In_Hf point defect close to the interface of amorphous HfO<sub>2</sub> on amorphous In<sub>3</sub>GaZn<sub>2</sub>O<sub>8</sub>, 0.7 Å deep in the a-HfO<sub>2</sub> layer measured from interface 2, bonded to 8 O; TASK (remark: one site in one model; one charge is only metastable; the glass itself may hold the carrier; the same calculation in HSE06 missed its lab check); (0/-1) charge transition level above the VBM of amorphous In<sub>3</sub>GaZn<sub>2</sub>O<sub>8</sub> -0.15 eV
N_O point defect close to the interface of amorphous Al<sub>2</sub>O<sub>3</sub> on amorphous In<sub>3</sub>GaZn<sub>2</sub>O<sub>8</sub>, 0.2 Å deep in the a-Al<sub>2</sub>O<sub>3</sub> layer measured from interface 1, bonded to 3 Al; HISS (remark: one site in one model; a metastable level in HSE06; the same calculation in HSE06 missed its lab check); (+1/0) charge transition level above the VBM of amorphous In<sub>3</sub>GaZn<sub>2</sub>O<sub>8</sub> 1.93 eV; (0/-1) charge transition level above the VBM of amorphous In<sub>3</sub>GaZn<sub>2</sub>O<sub>8</sub> 2.09 eV